First-principles data

r2SCAN gives SiSn [Imm2] (at 1 GPa) a volume of 28 Å³ per atom.